When Si0.125Ge0.875/In0.3125Al0.3125Ga0.375P0.875Sb0.125 on Ge(110) is calculated with HSE06+SOC (remark: this method failed a lab check: barrier for electrons), the electron barrier from the first layer into the second is 0.254 eV.
We ran HSE06+SOC on Hg₀.₁₂₅Mg₀.₈₇₅S/Hg₀.₃₁₂₅Mg₀.₆₈₇₅Se on a (110) InP substrate and found that its electron barrier from the first layer into the second is -0.334 eV, its hole barrier from the first layer into the second is -0.740 eV, its calculated first layer's gap is 2.97 eV and its calculated second layer's gap is 1.90 eV.
We ran HSE06+SOC on GaAs/In₀.₁₂₅Al₀.₁₂₅Ga₀.₇₅As₀.₈₇₅Sb₀.₁₂₅ on a (001) GaAs substrate and found that its electron barrier from the first layer into the second is -0.0302 eV, its hole barrier from the first layer into the second is -0.200 eV, its calculated first layer's gap is 1.30 eV and its calculated second layer's gap is 1.07 eV.
We ran HSE06+SOC on GaSb/In0.9375Ga0.0625As on GaSb(001) and found that its electron barrier from the first layer into the second is -0.892 eV, its hole barrier from the first layer into the second is 0.544 eV, its calculated first layer's gap is 0.589 eV and its calculated second layer's gap is 0.241 eV.
When In₀.₆₈₇₅Ga₀.₃₁₂₅As/In₀.₇₅Al₀.₂₅As₀.₂₅P₀.₇₅ on a (001) In₀.₅Al₀.₅As substrate is calculated with HSE06+SOC, the electron barrier from the first layer into the second is 0.617 eV, the hole barrier from the first layer into the second is 0.474 eV, the calculated first layer's gap is 0.479 eV and the calculated second layer's gap is 1.57 eV.
We ran HSE06+SOC on GaN/In₀.₁₈₇₅Al₀.₈₁₂₅N on a (0001) AlN substrate and found that its electron barrier from the first layer into the second is 0.198 eV, its calculated first layer's gap is 3.32 eV and its calculated second layer's gap is 3.61 eV.
We ran HSE06+SOC on Cd₀.₅Mg₀.₅S/Zn₀.₁₈₇₅Mg₀.₈₁₂₅S₀.₈₁₂₅Te₀.₁₈₇₅ on a (001) GaAs substrate and found that its electron barrier from the first layer into the second is 0.640 eV, its hole barrier from the first layer into the second is -0.622 eV, its calculated first layer's gap is 3.13 eV and its calculated second layer's gap is 3.14 eV.
We ran HSE06+SOC on In₀.₅Al₀.₅As/In₀.₄₃₇₅Al₀.₅₆₂₅As₀.₅P₀.₅ on a (001) InP substrate and found that its electron barrier from the first layer into the second is 0.190 eV, its hole barrier from the first layer into the second is 0.132 eV, its calculated first layer's gap is 1.43 eV and its calculated second layer's gap is 1.75 eV.
When Si0.46875Ge0.53125/Ge on Ge(001) is calculated with HSE06+SOC, the electron barrier from the first layer into the second is 0.305 eV, the hole barrier from the first layer into the second is -0.270 eV, the calculated first layer's gap is 0.681 eV and the calculated second layer's gap is 0.716 eV.
We ran HSE06+SOC on GaSb/In₀.₃₁₂₅Ga₀.₆₈₇₅Sb on a (001) In₀.₃₁₂₅Ga₀.₆₈₇₅Sb substrate and found that its electron barrier from the first layer into the second is -0.0829 eV, its hole barrier from the first layer into the second is 0.0687 eV, its calculated first layer's gap is 0.296 eV and its calculated second layer's gap is 0.282 eV.
We ran a dielectric-dependent hybrid+SOC on β-In₀.₂₅Ga₁.₇₅O₃/β-Al₀.₂₅In₀.₂₅Ga₁.₅O₃ on a (001) β-Ga₂O₃ substrate and found that its electron barrier from the first layer into the second is 0.164 eV, its calculated first layer's gap is 4.86 eV and its calculated second layer's gap is 5.04 eV.
When In₀.₁₈₇₅Al₀.₁₂₅Ga₀.₆₈₇₅As₀.₇₅P₀.₂₅/Al₀.₄₃₇₅Ga₀.₅₆₂₅As₀.₈₁₂₅P₀.₁₈₇₅ on a (001) GaAs substrate is calculated with HSE06+SOC, the electron barrier from the first layer into the second is 0.234 eV, the hole barrier from the first layer into the second is 0.179 eV, the calculated first layer's gap is 1.50 eV and the calculated second layer's gap is 1.91 eV.
We ran HSE06+SOC on In₀.₁₈₇₅Al₀.₂₅Ga₀.₅₆₂₅As/GaAs on a (001) GaAs substrate and found that its electron barrier from the first layer into the second is -0.0614 eV, its hole barrier from the first layer into the second is -0.0635 eV, its calculated first layer's gap is 1.43 eV and its calculated second layer's gap is 1.30 eV.
When In₀.₂₅Al₀.₂₅Ga₀.₅As/GaAs on a (001) GaAs substrate is calculated with HSE06+SOC, the electron barrier from the first layer into the second is -0.0379 eV, the hole barrier from the first layer into the second is -0.0398 eV, the calculated first layer's gap is 1.38 eV and the calculated second layer's gap is 1.30 eV.
We ran HSE06+SOC on Cd0.0625Mg0.9375Se/InP on InP(110) (remark: this method failed a lab check: barrier for electrons) and found that its electron barrier from the first layer into the second is -0.677 eV.
When In₀.₈₇₅Ga₀.₁₂₅As/In₀.₈₁₂₅Al₀.₁₈₇₅As₀.₁₂₅P₀.₈₇₅ on a (001) In₀.₈₇₅Al₀.₁₂₅As substrate is calculated with HSE06+SOC, the electron barrier from the first layer into the second is 0.640 eV, the hole barrier from the first layer into the second is 0.288 eV, the calculated first layer's gap is 0.338 eV and the calculated second layer's gap is 1.27 eV.
When Zn₀.₆₈₇₅Cd₀.₃₁₂₅Se/Zn₀.₈₁₂₅Cd₀.₁₈₇₅Se₀.₅₆₂₅Te₀.₄₃₇₅ on a (001) Zn₀.₇₅Cd₀.₂₅Se substrate is calculated with HSE06+SOC, the electron barrier from the first layer into the second is 0.387 eV, the hole barrier from the first layer into the second is -0.612 eV, the calculated first layer's gap is 1.91 eV and the calculated second layer's gap is 1.68 eV.
We ran HSE06+SOC on AlSb/AlAs₀.₂₅Sb₀.₇₅ on a (110) AlAs₀.₂₅Sb₀.₇₅ substrate and found that its electron barrier from the first layer into the second is 0.0279 eV, its hole barrier from the first layer into the second is 0.247 eV, its calculated first layer's gap is 1.20 eV and its calculated second layer's gap is 1.48 eV.
We ran HSE06+SOC on GaAs0.5Sb0.5/In0.5Ga0.5As on In0.9375Ga0.0625P(001) and found that its electron barrier from the first layer into the second is -0.463 eV, its hole barrier from the first layer into the second is 0.384 eV, its calculated first layer's gap is 0.765 eV and its calculated second layer's gap is 0.687 eV.
We ran a dielectric-dependent hybrid+SOC on PbHf₀.₅Sn₀.₅O₃/LaGa₀.₅In₀.₅O₃ on a (001) LaGa₀.₅In₀.₅O₃ substrate (remark: this method failed a lab check: barrier for electrons) and found that its electron barrier from the first layer into the second is 1.48 eV.
We ran HSE06+SOC on Si₀.₈₁₂₅Ge₀.₁₅₆₂₅Sn₀.₀₃₁₂₅/Si on a (110) Si substrate and found that its electron barrier from the first layer into the second is -0.00319 eV, its hole barrier from the first layer into the second is 0.312 eV, its calculated first layer's gap is 0.814 eV and its calculated second layer's gap is 1.12 eV.
When InP/Al0.8125Ga0.1875As0.5Sb0.5 on InP(110) is calculated with HSE06+SOC, the electron barrier from the first layer into the second is 0.625 eV, the hole barrier from the first layer into the second is -0.480 eV, the calculated first layer's gap is 1.38 eV and the calculated second layer's gap is 1.53 eV.
We ran a dielectric-dependent hybrid+SOC on AgNbO3/BiAl0.25Sc0.75O3 on AgNbO3(001) (remark: this method failed a lab check: barrier for electrons) and found that its electron barrier from the first layer into the second is 1.15 eV.
We ran HSE06+SOC on Hg₀.₂₅Mg₀.₇₅Te/Cd₀.₁₂₅Mg₀.₈₇₅Te on a (110) Hg₀.₂₅Mg₀.₇₅Te substrate and found that its electron barrier from the first layer into the second is 0.597 eV, its hole barrier from the first layer into the second is 0.243 eV, its calculated first layer's gap is 1.85 eV and its calculated second layer's gap is 2.69 eV.
We ran HSE06+SOC on Zn₀.₅Cd₀.₅Se/Cd₀.₃₇₅Mg₀.₆₂₅S₀.₈₁₂₅Se₀.₁₈₇₅ on a (001) InP substrate and found that its electron barrier from the first layer into the second is 0.474 eV, its hole barrier from the first layer into the second is 0.821 eV, its calculated first layer's gap is 1.75 eV and its calculated second layer's gap is 3.05 eV.
When KTaO3/SrTiO3 on KTaO3(001) is calculated with a dielectric-dependent hybrid+SOC (remark: this method failed a lab check: barrier for electrons), the electron barrier from the first layer into the second is -0.00169 eV.
We ran a dielectric-dependent hybrid+SOC on La0.5Bi0.5Al0.5Sc0.5O3/YScO3 on KTaO3(001) (remark: this method failed a lab check: barrier for electrons) and found that its electron barrier from the first layer into the second is 1.94 eV.
We ran HSE06+SOC on In₀.₃₇₅Al₀.₁₂₅Ga₀.₅As/In₀.₅₆₂₅Al₀.₃₇₅Ga₀.₀₆₂₅As on a (110) InP substrate and found that its electron barrier from the first layer into the second is 0.210 eV, its hole barrier from the first layer into the second is 0.163 eV, its calculated first layer's gap is 0.803 eV and its calculated second layer's gap is 1.18 eV.
When In₀.₅Ga₀.₅As/In₀.₃₁₂₅Al₀.₂₅Ga₀.₄₃₇₅As on a (001) InP substrate is calculated with HSE06+SOC, the electron barrier from the first layer into the second is 0.301 eV, the hole barrier from the first layer into the second is 0.0613 eV, the calculated first layer's gap is 0.652 eV and the calculated second layer's gap is 1.01 eV.
We ran HSE06+SOC on AlAs/GaAs₀.₆₂₅Sb₀.₃₇₅ on a (001) GaAs substrate and found that its electron barrier from the first layer into the second is 0.0407 eV, its hole barrier from the first layer into the second is -1.15 eV, its calculated first layer's gap is 1.97 eV and its calculated second layer's gap is 0.859 eV.
We ran HSE06+SOC on In0.5Ga0.5Sb/In0.375Al0.625Sb on In0.25Al0.75Sb(001) and found that its electron barrier from the first layer into the second is 0.686 eV, its hole barrier from the first layer into the second is 0.292 eV, its calculated first layer's gap is 0.271 eV and its calculated second layer's gap is 1.25 eV.
We ran HSE06+SOC on GaAs/Al0.5625Ga0.4375As0.625Sb0.375 on GaAs(001) and found that its electron barrier from the first layer into the second is 0.267 eV, its hole barrier from the first layer into the second is -0.300 eV, its calculated first layer's gap is 1.30 eV and its calculated second layer's gap is 1.27 eV.